crystal; symmetry; case; theory; remark; net spin moment of the cell [μB]; largest spin moment on one atom [μB]
TaRbCs2O8; No. 121; substitutional F on the O site (7-fold site), 1/16 substitution; r2SCAN+D3(BJ)-ATM; -; 1; 0.237
NbTa3N4O4; No. 8; substitutional Mo on the Ta site (site 1 of 3), 1/12 substitution; PBEsol+U; -; 1; 0.662
alpha-quartz germanium dioxide; No. 152; substitutional N on the O site, with 16.7% nitrogen; r2SCAN+D3(BJ); -; 1; 0.623
beta-Si3N4; P63/m; C substituting for N (site 1 of 2), 12.5% C; PBEsol; doubtful; 0.111; 0.043